Computed values

Compound & Case & Method & Remark & C_Q(¹⁷O) [MHz] & Asymmetry parameter of the nuclear quadrupole interaction \\
\hline
a-InGaZnO$_4$ obtained at a quenching rate of 3 K ps⁻¹ & O atom (bonded to 2 In and 1 Zn; 2.96 Å from the defect) at an O vacancy (charge +2; the missing O was bonded to 1 In and 2 Ga; nearest metals Ga at 2.4 Å, Zn at 2.7 Å, Ga at 2.7 Å, In at 2.8 Å and Zn at 2.8 Å) & r2SCAN & such values missed their lab check; a learned potential made the glass & 5.89 & 0.36 \\